compound  symmetry  theory  Hill shear modulus [GPa]  E_VRH [GPa]  highest Γ-point phonon frequency of the simulation cell [cm-1]  mixing energy relative to Zn₂WO₄ and Hg₂WO₄ in the C2/c structure [meV per atom]  Poisson's ratio (Voigt–Reuss–Hill average)  speed of sound (longitudinal, polycrystalline) [km s⁻¹]
ZnHg3W2O8  P1  MACE-MPA-0+D3(BJ) (machine-learned potential)  18.43  48.49  842.3  -37.98  0.316  2.828